RPBE ΔSCF on r²SCAN+rVV10 geometries gives a surface Mo atom (bonded to O and 10 Mo, and to Cl of the adsorbate; 1.1 Å below the adsorbate-free surface's top heavy atom; one of 3 alike) beside the adsorbed product of the step HfCl4 → HfCl3* + Cl* on O-covered Mo(110) (0.50 ML, threefold sites, 2×1) (coverage 0.89 per nm²) (remark: its lab check passed, but had no case like this; the product may have lower forms) a Mo 3d5/2 BE (vs. E$_F$, one-point calibration to experiment) of 228.05 eV and a Mo 3d5/2 binding energy shift relative to the substrate peak of 0.16 eV.